First-principles data

| formula | case | functional | remark | initial-state O 1s core-level binding energy shift relative to the O average in the defect-free film [eV] | initial-state contribution to the O 1s binding energy shift, referenced to the same atom with no defect present [eV] |
|---|---|---|---|---|---|
| amorphous oxide of Ga and Zn in the atomic ratio 1:1 | O atom (bonded to 2 Ga and 1 Zn; 2.51 Å from the defect) at an O vacancy holding one H (charge +1; as H on metal; the missing O was bonded to 1 Ga and 2 Zn; nearest metals Zn at 1.6 Å, Zn at 1.9 Å, Ga at 2.8 Å, Ga at 3.2 Å and Ga at 3.4 Å) | r2SCAN | not checked against measurements; a learned potential made the glass; includes a lasting rearrangement of the glass; without the cell's charged background, about 0.2 eV higher per unit of positive charge; with the core hole its sign may differ | -0.45 | -0.10 |